[HSE06 fit to orders, Monte Carlo] AgCuFeO₂ClF [P4/nmm], couplings: orders-hse06, transition: Néel, kelvin: 300 (remark: classical, and 407 K with the quantum factor): antiferromagnetic ordering temperature T_N by HSE06 total-energy mapping = 192 K
[DFT-r2SCAN] Cs₃TlI₄ [R3̄m]: bulk elastic modulus = 11 GPa
[DFT-r2SCAN] FePd₆AlB [P4]: maximum magnetic moment on an individual atom = 3.52 μ_B, μ0M = 0.00 T, unsigned degree of spin polarisation at EF = 0.00 %, FM stabilisation energy against the most favourable competing order = -16 meV per magnetic atom
[DFT-r2SCAN] MnFe₂GaN₄ [I4̄2m]: calculated band-gap energy = 0.00 eV